## ThCdAsN [#166]
r²SCAN shifted to the HSE06 gap results
refractive index at 589 nm (across c): 3.55
refractive index at 589 nm (along c): 3.90